With DFT (PBEsol), we obtain for RbScGaF$_7$ in Amm2 a volume of 13 Å³ per atom.